Calculated properties

crystal  space group  system  theory  remark  E_vac − E_F [eV]
ScAu8Ga2  P-1  (001) surface plane, 14.8 Å film  PBEsol  -  4.67
La6In2Al  P-62m  (10-10) surface, 7.3 Å film  LDA  -  3.22
LaScPd2  P4/mmm  (110) surface plane, 9.5 Å film  LDA  -  3.17
LaRhSiN  P4/nmm  (100) surface plane, 7.9 Å film  LDA  -  3.50
cubic UNi2Sn  -  (110) surface plane, 9.0 Å film  PBEsol  -  3.45
Ti3In  Fm-3m  (110) surface plane, 9.3 Å film  AM05  doubtful: the cells may differ in a second way, such as a distortion that only some of them made, so their differences needn't come from the stated change  3.27
Mn2Fe3Co2  -  slab model of the (110) surface, about 11 Å thick (on the ordered crystal's own axes), with Ni for the outermost Co  WC  -  4.46
TaMo5  P-3m1  (10-10) surface plane, 15.5 Å film  r2SCAN+D3(BJ)-ATM+SOC  -  4.04
Ca2MgRh2  P4/mbm  (100) surface plane, 10.4 Å film  r²SCAN  -  2.96
Pd2Au2Ag3  C2/m  (110) surface plane, 3.7 Å film  r²SCAN  -  4.62
IrPt  -  (001) film, about 8 Å thick, with Rh for the outermost Ir  HISS  -  5.46
RuTlOCl4  C2/m  two-dimensional crystal, 2 layers  optPBE-vdW  doubtful  6.83